Computed values

Task: estimate the DFT-PBEsol result for SnGe2SiTe4S4 [P2].
Answer: density ρ 4.384 g/cm3, average nearest-neighbor distance ⟨dNN⟩ 2.343 Å, cell parameter a 5.718 Å, lattice constant b 9.889 Å, lattice constant c 6.235 Å and conventional-cell β 90.47 °

Q: What does DFT-PBEsol give for Pu2Rh2In [P4/mbm, No. 127]?
A: The D(E) averaged from about 0.2 eV below to about 0.2 eV above EF is 2.723 states/eV per atom, the spin polarisation near the Fermi level is 82.16 % and the maximum local spin moment is 4.561 Bohr magnetons.